formula, case, method, ZPE contribution to the adsorption energy of the intact reactant [eV], "ΔE_ZPE of reaction, separated products minus separated reactants [eV]"
"SiO2(101) (α-cristobalite, 4.9 single silanols/nm²)", "reaction O-H* + Nb(NtBu)(NEt2)3 → O-Nb(NtBu)(NEt2)2* + HNEt2 (first ligand exchange), 1.63 nm² cell", r2SCAN+rVV10, 0.02, 0.03